First-principles data

compound  space group  system  theory  remark  result
Ba2SnS3F2  Pnma  window: 120 400  DFT (r2SCAN)  -  Raman shift of the strongest line from 120 to 400 cm⁻¹ 282 cm⁻¹; Raman efficiency of the most intense line between 120 and 400 cm⁻¹ 474.3 10⁻⁹ per cm and steradian; Raman efficiency summed over all non-longitudinal modes between 120 and 400 cm⁻¹ 1325.8 10⁻⁹ per cm and steradian; Raman area ratio A_peak/A_total (strongest peak within 120–400 cm⁻¹ over full spectrum) 33 %; frequency of the highest optical mode at q = 0 neglecting LO–TO splitting 420 cm⁻¹
SbB3O6  C2  -  r2SCAN+rVV10  with a line 98% as strong at 384 cm⁻¹  Raman shift of the strongest line from 120 to 400 cm⁻¹ 186 cm⁻¹